Computed values

CoCuMnSe3 (P2_1/m) | r²SCAN+rVV10 | mean Bader charge (Cu) 0.37 e | mean Bader charge (Co) 0.46 e | mean Bader charge (Mn) 1.04 e | mean Bader charge (Se) -0.63 e
GaGePt2Sr (P4/nmm) | r²SCAN | electrons per atom (filled shells, Ge 4s) 1.5 | band centre from the Fermi level (filled shells, Ge 4s) -8.86 eV | electrons per atom (filled shells, Ge 4p) 2.9 | band centre from the Fermi level (filled shells, Ge 4p) -3.60 eV